* underdense amorphous InGaZnO4 of density 5.24 g/cm³, In atom (bonded to 6 O at 2.12 to 2.40 Å), defect-free, quenched sample 2: r2SCAN with semicore states (remark: such values missed their lab check, which had only other elements; a learned potential made the glass) ¹¹⁵In quadrupolar coupling constant C_Q 251 MHz